When PbB2CGe (space group Ima2) (P = 9 GPa) is calculated with PBEsol, the lattice parameter a is 8.008 Å, the lattice constant b is 6.366 Å, the cell parameter along the c axis is 5.514 Å, the density ρ is 7.407 g/cc, the mean distance to the closest neighbouring atom is 1.847 Å and the minimum distance from Ge to its nearest neighbors is 1.966 Å.